Computed values

Within DFT-HSE06, a Co-on-Sn substitution in rutile tin dioxide [P42/mnm] (charge -1, spin 2, about D2h symmetry, nucleus: Co with 6 O at 2.01 to 2.04 Å, part of the defect and with the most spin) (remark: transition-metal guests' couplings missed their lab check; the orbital term is left out, and may be large) is found to have a smallest-magnitude principal value of the ⁵⁹Co hyperfine tensor of -77.9 MHz, a ⁵⁹Co principal hyperfine coupling constant (second largest in magnitude) of -204 MHz, a ⁵⁹Co A-tensor principal component (largest in magnitude) of -234 MHz and a core contribution to the ⁵⁹Co Fermi-contact hyperfine constant of -213 MHz.